Calculated properties

* tetragonal Au₄MnO₄ [I4̄2m], +0.75% uniaxial strain along [001]: GGA-PBE a-axis lattice constant 8.328 Å, c 4.251 Å, calculated density 10.21 g/cm³, mean distance to the closest neighbouring atom 1.982 Å, minimum distance from O to its nearest neighbors 1.669 Å, longest O bond length in the first coordination shell 1.669 Å
* Ga4TeSe2S [P3m1]: PBE+D3(BJ) a-axis lattice constant 3.819 Å, c 15.87 Å, calculated density 4.942 g/cm³, mean distance to the closest neighbouring atom 2.474 Å, minimum distance from Te to its nearest neighbors 2.612 Å, longest Te bond length in the first coordination shell 2.612 Å
* trigonal NaInO₂ [P3m1], at 4 GPa: GGA-PBE a-axis lattice constant 3.492 Å, c 5.910 Å, calculated density 4.517 g/cm³, mean distance to the closest neighbouring atom 2.070 Å, average Na-site bond length (4 nearest neighbors) 2.214 Å
* rhombohedral MoNiSi₄ [R3̄m], at 2 GPa: GGA-PBEsol a-axis lattice constant 3.681 Å, c 21.65 Å, calculated density 5.235 g/cm³, mean distance to the closest neighbouring atom 2.331 Å, average Mo-site bond length (8 nearest neighbors) 2.549 Å
* hexagonal Li₂Ni₃NbO₈ [P6₃mc]: GGA-PBE a-axis lattice constant 5.820 Å, c 9.552 Å, calculated density 4.870 g/cm³, mean distance to the closest neighbouring atom 1.900 Å, minimum distance from Ni to its nearest neighbors 1.888 Å, longest Ni bond length in the first coordination shell 2.060 Å
* rhombohedral BiAs [R3m]: GGA-PBEsol a-axis lattice constant 4.182 Å, c 10.75 Å, calculated density 8.684 g/cm³, mean distance to the closest neighbouring atom 2.830 Å
* hexagonal BeAg₂SiC₂ [P6̄m2]: rev-vdW-DF2 a-axis lattice constant 3.094 Å, c 9.293 Å, calculated density 5.968 g/cm³, mean distance to the closest neighbouring atom 2.060 Å
* monoclinic NiCu₄ [C2/m], -1% biaxial strain in the (100) plane: DFT-LDA a-axis lattice constant 8.212 Å, lattice constant b 2.452 Å, c 6.005 Å, calculated density 9.785 g/cm³, mean distance to the closest neighbouring atom 2.440 Å, minimum distance from Ni to its nearest neighbors 2.445 Å
* orthorhombic ordered Si₀.₁₂₅Ge₀.₈₇₅ [Pmm2], +0.5% biaxial strain in the (001) plane: GGA-PBE a-axis lattice constant 4.059 Å, lattice constant b 13.37 Å, c 6.973 Å, calculated density 4.707 g/cm³, mean distance to the closest neighbouring atom 2.468 Å, minimum distance from Si to its nearest neighbors 2.409 Å
* monoclinic Hf₄ZnSn [C2/m], +1.5% biaxial strain in the (001) plane: GGA-PBEsol a-axis lattice constant 10.79 Å, lattice constant b 3.701 Å, c 6.481 Å, calculated density 12.10 g/cm³, mean distance to the closest neighbouring atom 2.934 Å, minimum distance from Sn to its nearest neighbors 2.993 Å
* LiAg3 [I4/mmm], +1.5% biaxial strain in the (001) plane: GGA-PBEsol a-axis lattice constant 4.052 Å, c 7.883 Å, calculated density 8.480 g/cm³, mean distance to the closest neighbouring atom 2.827 Å, minimum distance from Ag to its nearest neighbors 2.827 Å, longest Ag bond length in the first coordination shell 2.866 Å
* aktashite (Cu₆Hg₃As₄S₁₂), +1% uniaxial strain along [0001]: GGA-PBE a-axis lattice constant 13.91 Å, c 9.554 Å, calculated density 5.185 g/cm³, mean distance to the closest neighbouring atom 2.345 Å, minimum distance from S to its nearest neighbors 2.294 Å, longest S bond length in the first coordination shell 2.623 Å [measured: unstrained Cu6Hg3As4S12 (aktashite, R3): a = 13.73, c = 9.329 Å, density = 5.5 g/cm³]
* hexagonal Sc₂TlP₃ [P6̄m2], at 5 GPa: r²SCAN a-axis lattice constant 3.758 Å, c 9.585 Å, calculated density 5.484 g/cm³, mean distance to the closest neighbouring atom 2.652 Å, average Tl-site bond length (6 nearest neighbors) 2.792 Å
* monoclinic Ag₄CuNiSn₂ [Pm]: GGA-PBEsol a-axis lattice constant 4.955 Å, lattice constant b 4.547 Å, c 5.856 Å, calculated density 9.958 g/cm³, mean distance to the closest neighbouring atom 2.771 Å, ∠(a, c) of the conventional cell 90.62 degrees
* trigonal TaSi₂C₃ [P3m1]: GGA-PBE a-axis lattice constant 3.173 Å, c 16.23 Å, calculated density 6.411 g/cm³, mean distance to the closest neighbouring atom 1.942 Å, minimum distance from Si to its nearest neighbors 1.907 Å, longest Si bond length in the first coordination shell 1.952 Å
* orthorhombic Ti₂NbWCo₈ [Pmm2], -1% biaxial strain in the (010) plane: GGA-PBEsol a-axis lattice constant 4.596 Å, lattice constant b 4.676 Å, c 6.505 Å, calculated density 10.02 g/cm³, mean distance to the closest neighbouring atom 2.419 Å, minimum distance from W to its nearest neighbors 2.649 Å